With DFT (r2SCAN), we obtain for LaCoSnN (space group P4/nmm, #129) an E<sub>form</sub> of -0.64 eV per atom.
With LDA (VWN), we obtain for GaAlPAs (space group Pmm2, #25) a calculated E<sub>g</sub>^dir of 1.274 eV.